Computed values

| Compound | Space group | Method | Result |
|---|---|---|---|
| ordered MnTe0.5S0.5 | Pmn21, No. 31 | r2SCAN+rVV10 | largest site-resolved magnetic moment 4.15 Bohr magnetons; saturation magnetic polarisation Js 0.00 T; energy of the lowest non-ferromagnetic order relative to the ferromagnetic state -168 meV per magnetic atom |
| PtNiCo | Ama2, No. 40 | r²SCAN | magnetization M 1.06 μ_B/atom |